Formula  Case  Method  Remark  Result
unsupported 10-cation-layer (111) slab cleaved from ferroelectric o-Hf₀.₅Zr₀.₅O₂ (Pca21)  polar axis c, Hf and Zr in alternate planes, with 1 × (OH⁻ added on the positive face and H⁺ added on the negative face) per 45 Å² cell  r2SCAN+rVV10  not checked against measurements  avg. bond length (cation layer no. 1 from the +P surface) 2.140 Å; avg. bond length (cation layer no. 2 from the +P surface) 2.139 Å; avg. bond length (cation layer no. 3 from the +P surface) 2.140 Å; avg. bond length (cation layer no. 4 from the +P surface) 2.140 Å; avg. bond length (cation layer no. 5 from the +P surface) 2.140 Å; avg. bond length (cation layer no. 6 from the +P surface) 2.140 Å
isolated ZnO(110) slab of 10 cation planes built from the B1 (Fm-3m) phase  2×2 cell, with 5 H2O taken up on each face per 51 Å² cell  r2SCAN+rVV10  not checked against measurements  bond length averaged over cation layer 1 as counted from each of the two surfaces 2.067 Å; bond length averaged over cation layer 2 as counted from each of the two surfaces 2.109 Å; bond length averaged over cation layer 3 as counted from each of the two surfaces 2.125 Å; bond length averaged over cation layer 4 as counted from each of the two surfaces 2.130 Å; bond length averaged over cation layer 5 as counted from each of the two surfaces 2.130 Å
free-standing 6-cation-layer film of hexagonal P-3m1 La₂O₃ with (01-11) faces  indexed on a 3.9 × 3.9 × 6.1 Å cell, 2×1 cell, with 1 × (3 O replaced by 2 N) on each face per 55 Å² cell  r2SCAN+rVV10  not checked against measurements  bond length averaged over cation layer 1 as counted from each of the two surfaces 2.390 Å; bond length averaged over cation layer 2 as counted from each of the two surfaces 2.471 Å; bond length averaged over cation layer 3 as counted from each of the two surfaces 2.450 Å
unsupported (111) nanosheet comprising 5 cationic layers of c-HfO₂ (Fm-3m)  with 2 × (O replaced by NH) on each face per 44 Å² cell  r2SCAN+rVV10  not checked against measurements; the film left that phase as it relaxed, and what it became depends on the search  bond length averaged over cation layer 1 as counted from each of the two surfaces 2.180 Å; bond length averaged over cation layer 2 as counted from each of the two surfaces 2.151 Å; bond length averaged over cation layer 3 as counted from each of the two surfaces 2.151 Å
(0001) slab in vacuum with 10 cation layers cleaved from bulk wurtzite GaN (space group P6_3mc)  2×2 cell, with 1 × (N³⁻ added on the positive face and N³⁻ taken off on the negative face) per 35 Å² cell  r2SCAN+rVV10  not checked against measurements  avg. bond length (cation layer no. 1 from the +P surface) 1.966 Å; avg. bond length (cation layer no. 2 from the +P surface) 1.953 Å; avg. bond length (cation layer no. 3 from the +P surface) 1.948 Å; avg. bond length (cation layer no. 4 from the +P surface) 1.947 Å; avg. bond length (cation layer no. 5 from the +P surface) 1.947 Å; avg. bond length (cation layer no. 6 from the +P surface) 1.947 Å